Calculations on monoclinic CaGe2Zn4 (P2/m, No. 10) with r2SCAN yield a bulk modulus of 72 GPa.